Calculated properties

## hafnium titanium sulfide HfTi₂S₆ [No. 12]
r2SCAN0 results
computed bandgap energy: 1.8 eV

## copper silver gallium selenide CuAgGa₂Se₄ [No. 82]
DFT (r2SCAN) results
Debye temperature from elastic wave velocities: 242.0 K

## palladium selenide Pd₃Se [No. 63], (110)-oriented surface, 9.1 Å thin film
DFT (PBEsol) results
specific surface energy: 1.2 J/m^2

## Ti-Nb-Zn compound Ti₂NbZn [No. 123], neutral Zn antisite on the Ti site, 32-atom host supercell
DFT (r2SCAN) results
average DOS within approximately ±0.4 eV of the Fermi level: 0.964 states/eV per atom

## Ca-Pd-In compound Ca₂PdIn [No. 123]
OFR2 results
average DOS within approximately ±0.2 eV of the Fermi level: 0.475 states/eV per atom
mean magnitude of the group velocity on the Fermi surface: 6.723 10⁵ m/s

## yttrium aluminum silicide YAlSi [No. 109], neutral Si antisite on the Al site, 30-atom host supercell
r2SCAN+D3(BJ) results
average DOS within approximately ±0.4 eV of the Fermi level: 0.290 states/eV per atom

## Ba2Pt4AsP [F222]
r2SCAN+D3(BJ) results
average DOS within approximately ±0.4 eV of the Fermi level: 0.341 states/eV per atom
energy of mixing ΔE_mix (reference states: BaPt₂P and BaPt₂As, both in space group I41/amd): -9.027 meV per atom

## Y4As3Te [Pmmm], neutral Te vacancy, 32-atom cell
SOGGA results
average DOS within approximately ±0.4 eV of the Fermi level: 0.286 states/eV per atom

## half-Heusler TiIrAs [No. 216], (110)-oriented surface, 10.4 Å thin film
vdW-DF3-opt1 results
WF: 4.4 eV

## cesium rubidium thallium iodide CsRbTl₂I₄ [No. 10], substitutional K impurity at the Cs site, 1 in every 4 substituted
DFT (LDA) results
computed largest gap near EF: 2.665 eV
computed electronic gap between occupied and empty levels: 2.665 eV

## hafnium palladium arsenide Hf₆PdAs₂ [No. 157]
DFT (r2SCAN) results
a-axis length: 7.494 Å
lattice constant c: 3.584 Å

## Ca₄Co₄SiGeN₂ [No. 12]
DFT (r2SCAN) results
calculated density: 4.345 g/cm^3
average nearest-neighbor distance: 2.084 Å
a-axis length: 7.121 Å
b lattice parameter: 8.775 Å
lattice constant c: 7.122 Å
lattice parameter β (conventional cell): 115.7 deg

## K₂HF [No. 166]
DFT (PBEsol) results
remark: without LO-TO splitting
highest optical phonon frequency at Γ: 699 1/cm

## Co2Pt3 [I4/mmm]
MEAM (force field) results
GH: 80.57 GPa
Young's modulus (Voigt–Reuss–Hill average): 217.2 GPa
elastic modulus C11: 370.0 GPa
elastic modulus C12: 195.4 GPa
elastic modulus C13: 192.0 GPa
elastic modulus C33: 276.1 GPa

## YPd2Sb, (11-20) film, about 11 Å thick (on the ordered crystal's own axes), with Au for the outermost Pd
SG4 results
computed bandgap energy: 0.0 eV

## WSiO₄ [No. 119]
DFT (PBEsol) results
calculated density: 7.125 g/cm^3
average nearest-neighbor distance: 1.816 Å
mean interatomic distance between tungsten and its 6 nearest neighbouring atoms: 1.995 Å
mean interatomic distance between silicon and its 6 nearest neighbouring atoms: 1.818 Å

## KNaEuNbO₅ [No. 129]
hybrid DFT (HSE06) results
magnetic moment: 0.7 Bohr magnetons per atom

## Sc-Au-Ag compound ScAu₈Ag₂ [No. 12], (100)-oriented surface, 21.4 Å thin film
r2SCAN+D3(BJ) results
computed bandgap energy: 0.0 eV

## Sn₃Ge₈C₃ [No. 8], neutral C vacancy (site 1 of 3), 42 atoms per supercell, pure elements as reference
PET-OMat-S (machine-learned potential) results
defect formation enthalpy ΔHf: -1.0 eV

## ScCuSnSe₂Te [No. 63], substitutional In impurity at the Sn site, 1 in every 6 substituted
DFT (PBEsol) results
substitution energy: 0.0 eV

## barium arsenide Ba₄As [No. 221]
HISS results
bulk modulus B0: 17 GPa

## NbNiAs [Pnma], (001) surface, 14.4 Å film
SevenNet-l3i5 (machine-learned potential) results
specific surface energy: 1.4 J/m^2

## Cr2TiO4 [Fddd], neutral Cr vacancy, 28-atom cell, from the pure elements
hybrid DFT (HSE06) results
defect formation enthalpy ΔHf: 4.0 eV

## cadmium mercury zinc sulfide CdHg₂ZnS₄ [No. 121], (100)-oriented surface, 8.6 Å thin film
DFT (LDA) results
remark: doubtful: it includes the strain energy of another functional's geometry
specific surface energy: 0.9 J/m^2